WC run on EuGe2-type barium disilicide, under +3% shear between [11-20] and [0001] (remark: doubtful) finished: average electron speed at the Fermi level = 5.718 10⁵ m/s
PBEsol run on Mg3Sn in Pm-3m, cubic (remark: doubtful) finished: average electron speed at the Fermi level = 9.644 10⁵ m/s
LDA run on L12 PdCu3 (remark: doubtful) finished: average electron speed at the Fermi level = 7.035 10⁵ m/s
r2SCAN run on B2 PdCu in Pm-3m, at 6 GPa finished: average electron speed at the Fermi level = 4.363 10⁵ m/s